Calculated properties

At the r2SCAN meta-GGA level, RbNaZnF6 (space group #149) (remark: doubtful: two programs disagree under PBEsol) shows a DOS within ~0.2 eV of EF of 1.222 states/eV per atom.
According to MACE-MPA-0 (machine-learned potential), Sn4Si3C (space group #156) ((0001) in-plane biaxial strain of +0.75%) (remark: without LO-TO splitting) has a highest optical phonon frequency at Γ of 453 1/cm.